First-principles data

The reaction Ge-Ge + H2O → Ge-OH + H-Ge of one molecule with one Ge-Ge bond in a-GeSe (one bond selected for low TS energy, r = 2.65 Å, CN(attacked Ge) = 2 Se + 2 Ge, CN(leaving Ge) = 2 Se + 2 Ge, angles to the bond at the leaving atom 99°, 108° and 140°) was studied in rev-vdW-DF2 on r2SCAN+rVV10 geometries (remark: not checked against measurements; a learned potential made the glass), where its energy of the molecule beside the bond before it reacts (relative to the free gas and the empty glass) equals 0.17 eV.

Within r2SCAN on r2SCAN+rVV10 geometries, the reaction W-O + H2S → W-SH + H-O of one molecule with one W-O bond in a-WO3 (for one 1.94 Å W–O bond chosen for its low-energy transition state, attacked W coordinated by 5 O, leaving O by 2 W, W–O–W angle 105°) (remark: not checked against measurements; a learned potential made the glass; other bonds change too; its cells are open ones, with large voids; the search is unsure in glasses with a metal; counted from a lower form of the glass) is found to have an energy of the molecule beside the bond before it reacts (relative to the free gas and the empty glass) of -0.66 eV.

Within rev-vdW-DF2 on r2SCAN+rVV10 geometries, the reaction La-O + H2O → La-OH + H-O of one molecule with one La-O bond in amorphous La2Hf2O7 (at one 2.42 Å bond picked for a low transition state, with the attacked La bonded to 6 O, and the leaving O to 1 Hf and 2 La at angles of 104° and 131° to the bond) (remark: not checked against measurements; a learned potential made the glass; other bonds change too; the search is unsure in glasses with a metal; the energy may include a settling of the glass) is found to have an energy of the molecule beside the bond before it reacts (relative to the free gas and the empty glass) of -0.82 eV.

The reaction Si-Si + NH3 → Si-NH2 + H-Si of one molecule with one Si-Si bond in amorphous SiO_x network with stoichiometry x = 1.75 (represented by Si40O70) (cleaving one typical 2.35 Å bond, attacked Si center with 3 O and 1 Si ligands, leaving Si with 3 O and 1 Si, angles to the bond at the leaving atom 102°, 103° and 132°) was studied in r2SCAN on r2SCAN+rVV10 geometries (remark: not checked against measurements; the glass is a bond-switching model), where its energy of the molecule beside the bond before it reacts (relative to the free gas and the empty glass) equals -0.33 eV.

Within r2SCAN+rVV10, the reaction Ti-O + NH3 → Ti-NH2 + H-O of one molecule with one Ti-O bond in a-TiSi2O6 (for one representative 1.93 Å Ti–O bond, attacked Ti coordinated by 5 O, leaving O by 3 Ti, at 92° and 128° to the breaking bond) (remark: not checked against measurements; a learned potential made the glass; other bonds change too; the search is unsure in glasses with a metal) is found to have an energy of the molecule beside the bond before it reacts (relative to the free gas and the empty glass) of -1.25 eV.

The reaction Al-O + H2 → Al-H + H-O of one molecule with one Al-O bond in a-Zr2Al2O7 (for cleavage of one typical Al–O bond of length 1.73 Å, Al center bound to 4 O, departing O bound to 2 Al and 1 Zr, angles at O of 117° and 130° to the bond) was studied in r2SCAN+rVV10 (remark: not checked against measurements; a learned potential made the glass; other bonds change too; the search is unsure in glasses with a metal), where its energy of the molecule beside the bond before it reacts (relative to the free gas and the empty glass) equals 1.28 eV.

Within r2SCAN on r2SCAN+rVV10 geometries, the reaction Si-O + H2 → Si-H + H-O of one molecule with one Si-O bond in amorphous Hf2Si2O5N2 (at one 1.66 Å bond picked as typical, with the attacked Si bonded to 2 O and 2 N, and the leaving O to 1 Si and 2 Hf at angles of 92° and 97° to the bond) (remark: not checked against measurements; a learned potential made the glass; the search is unsure in glasses with a metal) is found to have an energy of the molecule beside the bond before it reacts (relative to the free gas and the empty glass) of 1.04 eV.

The reaction Si-C + CH3OH → Si-OCH3 + H-C of one molecule with one Si-C bond in Si42C10O64 model of amorphous silicon oxycarbide containing 9 at.% carbon and no hydrogen (at a 1.95 Å scissile bond chosen as representative, where the attacked silicon has 2 O and 2 C ligands and the leaving carbon binds 4 Si, its other bonds at 96°, 103° and 127° to this one) was studied in r2SCAN+rVV10 (remark: not checked against measurements; the glass is a bond-switching model), where its energy of the molecule beside the bond before it reacts (relative to the free gas and the empty glass) equals -0.66 eV.